Calculated properties

According to r2SCAN meta-GGA, TaNb3P2N2 (Pm, No. 6) has an average nearest-neighbor distance around N (CN = 6) of 2.286 Å and an average nearest-neighbor distance around P (CN = 6) of 2.612 Å.
According to DFT (PBE), the (10-10) facet of w-boron nitride (8.8 Å slab) has an E_vac − E_VBM of 6.34 eV.
According to PBE+D3(BJ), W substituting for Mo in TaMoS2Se2 (P-6m2) (1 in 4) has an a-axis lattice constant of 3.285 Å, a cell length c of 12.37 Å, an avg. dopant–NN distance (6 neighbors) of 2.429 Å and a relative change in mean atomic volume of 0.109 %.
At the DFT (PBEsol) level, HfZrGeSiO8 (I-4, No. 82) shows an average volume per atom of 10.0 A^3/atom.
According to DFT (PBEsol), MgZn2Cd3O6 (magnesium zinc cadmium oxide) (C2, No. 5) has a ΔEf of -1.43 eV per atom.
At the DFT (PBE) level, Ti(Ta) in ordered Ta0.5Nb0.5Co3 (P4/mmm, No. 123) (1 in every 4 substituted) shows an a-axis lattice constant of 3.625 Å, a cell length c of 7.246 Å, an avg. dopant–NN distance (12 neighbors) of 2.548 Å and a relative change in mean atomic volume of -0.598 %.
At the DFT (PBE) level, HfNb2Zr3C3N3 (P31m) shows an average DOS within approximately ±0.4 eV of the Fermi level of 0.252 states/eV per atom, a Hill shear modulus of 148.2 GPa, an isotropic Young's modulus in the Voigt–Reuss–Hill (VRH) scheme of 371.3 GPa, a frequency of the highest optical mode at Γ in the computed cell of 684.2 cm⁻¹ and a mixing energy relative to HfZrCN and NbZrCN in the P3m1 structure of 4.394 meV per atom.
At the DFT-LDA level, the (110) surface of rock-salt MnO (Fm-3m) (9.4 Å film) (remark: not the ground state) shows an average DOS within approximately ±0.2 eV of the Fermi level of 0.656 states/eV per atom, a spin polarisation of the electronic states near the Fermi level of 14.84 % and a max. atomic spin moment ms of 3.784 Bohr magnetons.
According to DFT (PBEsol), ordered Ge0.2Si0.8 (Cm, No. 8) has a theoretical widest gap in the density of states around EF of 0.506 eV and a theoretical energy gap between occupied and unoccupied states of 0.506 eV. Experiment gives Ge0.2Si0.8 (alloy, amorphous) an optical gap of 1.62 eV (film, hydrogenated (a-Si1-xGex:H), glow discharge).
At the PBEsol+D3(BJ) level, the (010) surface of Sn2SiGe3 (Cm) (8.4 Å film, hydrogen-capped) shows a theoretical bandgap of 0.93 eV.
According to vdW-DF-cx, Ru3Ir (P-3m1) has an average DOS within approximately ±0.4 eV of the Fermi level of 0.868 states/eV per atom.
According to PET-OMat-S (machine-learned potential), the (11-20) surface of Bh CoPt (P-6m2) (5.4 Å film) has a surface energy of 2.17 J/m2.
At the HSE06@PBE level, a free-standing 2D crystal of SnHfO3 (tin hafnium oxide) (R-3, No. 148) (thickness of 2 layers) shows a theoretical bandgap of 3.33 eV.
At the DFT (PBE) level, KRb3Ni2O4 (potassium rubidium nickel oxide) (Amm2, No. 38) shows an electron band mass of 7.09 m_e.
According to DFT (PBE), Ru(Co) (next to 6 Co, 2 Ni and 4 Rh) in Rh-Co-Ni compound RhCo2Ni (Pmm2, No. 25) (6.25% Ru-doped) has an a-axis lattice constant of 2.601 Å, a length of lattice vector b of 4.130 Å, a cell length c of 4.470 Å, an avg. dopant–NN distance (12 neighbors) of 2.590 Å and a relative change in mean atomic volume of 0.935 %.
At the DFT-LDA level, the (10-10) surface of wurtzite MgO (P63mc) (11.4 Å film) shows a conduction band minimum below the vacuum level of 2.91 eV. Measurements on MgO (Fm-3m) find an electron affinity of 1 eV.
According to DFT (PBE), V(Ti)[0] (next to 2 C and 4 N) in Ti4CN3 (Pm-3m, No. 221) (32-site supercell, all Δμ = 0 relative to the elemental phases) (remark: doubtful: it includes the strain energy of another functional's geometry) has an E_form of 4.59 eV.
According to rev-vdW-DF2, Ge(Bi)[0] (site 2 of 2) in GeBi4Te7 (P-3m1, No. 164) (36-site supercell, all Δμ = 0 relative to the elemental phases) has an E_form of 0.75 eV.
At the DFT-LDA level, the (10-10) facet of CaMgS2 (calcium magnesium sulfide) (R-3m, No. 166) (4.5 Å slab) shows a theoretical bandgap of 2.33 eV.
According to PW91, MgPbO3 (magnesium lead oxide) (R3c, No. 161) has a theoretical widest gap in the density of states around EF of 3.121 eV and a theoretical energy gap between occupied and unoccupied states of 1.006 eV.
According to DFT (PBEsol), the (111) facet of fluorite-type cobalt disilicide (15.3 Å slab) has an average DOS within approximately ±0.2 eV of the Fermi level of 0.458 states/eV per atom.
According to r2SCAN meta-GGA, hexagonal WO3 (P6/mmm) has a ΔEf of -2.27 eV per atom. Experiment gives WO3 (monoclinic, P21/c) a formation enthalpy of -842.7 kJ/mol (298 K).
According to DFT (PBE), the (100) surface of Pt2GeSi (Pmma) (4.9 Å film) has a work function φ of 4.95 eV.
At the PET-OMat-S (machine-learned potential) level, V(K)[0] in KNaMg2As2 (potassium sodium magnesium arsenide) (P4mm, No. 99) (24-site supercell, all Δμ = 0 relative to the elemental phases) shows an E_form of 1.54 eV.